formula; space group; system; experiment; method; work function [eV]
TiNbRu₂ intermetallic; Fm-3m; (331) facet; -; r2SCAN; 4.02
Ca₂Pd₂Zn intermetallic; Immm; (112) facet; -; r2SCAN; 3.19
Na3W2O7; Cmc21; (100) surface; -; r²SCAN+rVV10; 2.19
sodium scandium sulfide NaSc₃S₄; R-3m; (0001) facet; -; r²SCAN+rVV10; 1.91
TaReB; Pmma; (311) surface; -; r2SCAN; 4.78
Hf₃C₂N(001) slab; Immm; -; -; r2SCAN; 3.00
W₂C (ditungsten carbide); Pbcn; (101) facet; W2C (phase not stated): work function = 4.58 eV (Richardson constant 190 A/cm2K2); r2SCAN; 4.43
zirconium silicide Zr₂Si₃; Pmmn; (010) facet; -; r2SCAN; 3.99
Ga₂Ge₂As(105) slab; I4₁/amd; -; -; r2SCAN; 4.34
cesium cobalt arsenide CsCo₂As₂; I4/mmm; (001) facet, NSP calculation; -; r2SCAN; 1.56
strontium nickel germanide Sr₂Ni₅Ge₃; R-3m; (10-17) facet, NSP calculation; -; r2SCAN; 3.66
Ta₂VRe₂ intermetallic; Cmcm; (010) facet; -; r2SCAN; 4.01
Fe₂Pd intermetallic; Immm; (103) facet; -; r2SCAN; 4.43
actinium indium germanide Ac₂InGe₂; P4/mbm; (110) facet; -; PBEsol; 3.22
PdZn; Cmmm; (511) surface; -; r2SCAN; 4.69
Fe4CoAlSi4; R3m; (11-20) surface; -; r2SCAN; 4.79
Li₃Zr₃Se₄S₂(130) slab; Fddd; -; -; r2SCAN; 3.58
zinc ruthenium oxide ZnRuO₄; P2/c; (11-1) facet; -; r2SCAN; 6.59
nickel palladium oxide NiPd₃O₈; C2/m; (100) facet, NSP calculation; -; r2SCAN; 7.64
TaIr intermetallic; Pmma; (100) facet; -; r2SCAN; 4.41
6H-BaRuO3; P63/mmc; (0001) surface; -; r2SCAN; 4.05
monoclinic WO2; P21/c; (011) surface; WO2 (P21/c): work function = 4.95 eV; r2SCAN; 3.33
NbRu₃RhGa₃ intermetallic; R-3m; (01-12) facet; -; PBEsol; 4.61
iridium platinum beryllium silicide Ir₂Pt₆BeSi₃; P-4m2; (114) facet; -; r2SCAN; 5.15